rutile (TiO2), Al–Mg defect pair (Al_Ti–Mg_Ti), charge 0, spin 1/2, about C1 symmetry, nucleus: O with 1 O at 1.33 Å, 1 Al at 1.94 Å, 1 Mg at 2.29 Å and 1 Ti at 2.63 Å, 1.33 Å from the atom with the most spin by DD-PBE0 on HSE06 geometries (remark: a lower, rearranged state exists) -> isotropic ¹⁷O hyperfine coupling a -31.0 MHz, axial ¹⁷O hyperfine coupling b (A∥ = a + 2b) -74.7 MHz, net spin on the atom (in its Voronoi cell) 0.416 electrons
bare Co(0001), O atom (bonded to H and O, and to Co of the surface) of intact adsorbed H2O2, coverage 1.19 per nm² by r2SCAN on r2SCAN+rVV10 geometries (remark: at best metastable, as a reacted form is lower) -> Bader charge of O (ground state) -0.69 e, Bader charge of O (with the core hole, counting its charge) -0.82 e, local spin moment of O (ground state) 0.02 μB, local spin moment of O (with the core hole) -0.14 μB, adsorbate's gain of Bader electrons with the core hole (which overstates the charge transfer) 0.87
amorphous In-Ga-Zn oxide (In:Ga:Zn = 3:1:1), O atom (bonded to 2 In and 1 Ga; 4.00 Å from the defect) at an O vacancy holding one H (charge +1; as H on metal; the missing O was bonded to 3 In; nearest metals In at 2.0 Å, In at 2.1 Å, In at 2.3 Å, Zn at 2.8 Å and Ga at 3.3 Å) by r²SCAN (remark: such values missed their lab check; a learned potential made the glass; includes a lasting rearrangement of the glass) -> quadrupole coupling C_Q of ¹⁷O 5.16 MHz, field-gradient asymmetry η 0.41
zinc-blende GaAs [F-43m], S on As's site next to a vacancy of Ga, charge -1, spin 1/2, about Cs symmetry, nucleus: S with 3 Ga at 2.37 Å, part of the defect, 3.93 Å from the atom with the most spin by DD-PBE0 on HSE06 geometries (remark: the isotropic part lacks core polarization) -> isotropic ³³S hyperfine coupling a -0.31 MHz, axial ³³S hyperfine coupling b (A∥ = a + 2b) 0.39 MHz
In-Ga-Zn oxide (amorphous, 2:1:2 metal atomic ratio), Zn atom (neighbours O at 1.97, 1.98, 2.09 and 2.39 Å; H at 1.70 Å; nearest metal In at 3.07 Å; 1.7 Å from the defect) at interstitial H (charge -1; as H on metal; nearest metals Zn at 1.7 Å, Zn at 1.8 Å, In at 3.0 Å, Ga at 3.0 Å and In at 3.2 Å) by LAK on r2SCAN geometries (remark: such values missed their lab check; a learned potential made the glass; usually not the lowest form at this charge) -> quadrupole coupling C_Q of ⁶⁷Zn 26.2 MHz, field-gradient asymmetry η 0.67
Rh [Fm-3m], cleavage along a (111) plane doped with V at Rh sites, 4.0 V atoms/nm² (1 per 4 primitive surface cells), charge-neutral supercell, cleaved between atomic layers 2.19 Å apart by r²SCAN (remark: r2SCAN probably overstates the clean faces' magnetism) -> traction (at a rigid opening of 0.25 Å) 30.5 GPa, traction (at a rigid opening of 0.45 Å) 35.7 GPa, traction (at a rigid opening of 0.65 Å) 34.2 GPa, traction (at a rigid opening of 0.9 Å) 28.6 GPa, traction (at a rigid opening of 1.4 Å) 16.5 GPa, traction (at a rigid opening of 2.2 Å) 5.52 GPa
β-Ga2O3 [C2/m], As on Ga's site, charge +1, spin 1/2, on the Ga site with 4 O at a mean 1.84 Å, about Cs symmetry, nucleus: Ga with 4 O at 1.83 to 1.86 Å, 5.89 Å from the atom with the most spin by PBEsol on HSE06 geometries (remark: this charge is never the stable one; the isotropic part lacks core polarization) -> isotropic ⁶⁹Ga hyperfine coupling a 35.0 MHz, axial ⁶⁹Ga hyperfine coupling b (A∥ = a + 2b) 1.53 MHz
MgZnO2 (Pmc21) with Hf on 3.12% of the Mg sites (6.6×10²⁰ cm⁻³), ordered alloy, periodic array of neutral dopants, at the undoped r2SCAN lattice, no spin-orbit coupling by r²SCAN (remark: the same calculation in HSE06 missed its lab check) -> computed change in the band gap (undoped host with as many electrons in jellium) -0.030 eV, rise of the absorption edge (undoped host with as many electrons in jellium) 1.085 eV, optical effective mass (undoped host with as many electrons in jellium) 0.504 m_e, unscreened plasma energy (undoped host with as many electrons in jellium) 1.90 eV
In dangling bond (backed by two P and one O) with Si in place of the In near the interface of Al2O3 on In-terminated InP(001), depth 0.3 Å in InP from interface 2, between its lower cation-terminated (001) face and Al2O3 by HSE06 (remark: one site in one model; the defect moves or rebonds away from this site) -> net spin moment (charge state -2) 0.00 μB, length of the Si atom's shortest bond, to P (charge state -2) 2.384 Å, intrinsic atomic orbital (IAO) charge of the Si atom (charge state -2) -0.03 e
the first intermediate in the aqueous cleavage of the Sn-O bond of Sn(CH3)(OH)2-OSn(OH)2CH3 (a cluster model of a tin-oxo resist) by two HF, 3 further explicit waters, etchant at 1 mol/L, its parts already together, a path on which the metal first binds the new group; at this point: with the bond whole and a new group other than water on the metal by ωB97M-V/SMD//B3LYP-D4 -> Sn-O Wiberg bond order (bond to the leaving group) 0.39
homogeneous gas reaction in which Hf(CH3)3I and Al(CH3)3 swap ligands to yield Hf(CH3)4 and Al(CH3)2I by ωB97X-D3(BJ) -> Hf-I distance (reacting bond in the first reactant) 2.70 Å, Hf-I Mayer bond order (reacting bond in the first reactant) 1.05, Hirshfeld charge on the Hf in the first reactant 0.70 e, Al-C distance (reacting bond in the second reactant) 1.96 Å, Al-C Mayer bond order (reacting bond in the second reactant) 1.05, Hirshfeld charge on the Al in the second reactant 0.59 e
single adatom of W on Cu(111) with one quarter of its top-layer sites taken by Sb by PBEsol (remark: not checked against measurements; the adatom is metastable, as it's lower once it enters or rearranges the surface; functionals disagree on its spin; the added element's arrangement is assumed) -> hopping diffusion barrier in the easiest direction 0.560 eV, barrier for exchange with a surface atom 0.820 eV
Si(110) with a full monolayer of atomic H in atop positions, ordered monolayer of the alkyne C20H38 (Si-H* + R-C≡CH → Si-CH=CHR*, R = octadecyl) by optB88-vdW on rev-vdW-DF2 geometries (remark: this kind of calculation missed its lab check) -> packing density with the lowest energy per molecule (out of 3.19 and 4.79) 3.19 molecules/nm²
bare CoSi2(111), ending in a Si-Co-Si trilayer, C atom (bonded to 3 H and O; one of 4 alike) of intact adsorbed Ti(OMe)4, coverage 0.91 per nm² by RPBE ΔSCF on r2SCAN+rVV10 geometries (remark: not checked against measurements) -> core-level C 1s binding-energy shift (relative to C bonded to 3 H and O in gaseous Ti(OMe)4, after adding the adsorbate-free surface's work function) -0.27 eV
amorphous oxide of Ga and Zn in the atomic ratio 1:1, O atom (bonded to 2 Ga and 1 Zn; 2.94 Å from the defect) at interstitial H (charge -1; as H on metal; nearest metals Ga at 1.6 Å, Zn at 2.1 Å, Ga at 2.9 Å, Zn at 3.0 Å and Zn at 3.3 Å) by r²SCAN (remark: not checked against measurements; a learned potential made the glass; usually not the lowest form at this charge; without the cell's charged background, about 0.2 eV higher per unit of positive charge; with the core hole its sign may differ) -> initial-state O 1s binding-energy shift (relative to its element's mean in the defect-free film) 0.17 eV, initial-state O 1s binding-energy shift (relative to the same atom without the defect) -0.06 eV
PH3 on clean Re(0001), molecular adsorption, coverage 0.95 nm⁻² by vdW-DF2 (remark: the same calculation in r2SCAN+rVV10 missed its lab check; at best metastable, as a reacted form is lower in r2SCAN+rVV10) -> adsorption energy (negative if bound) -0.99 eV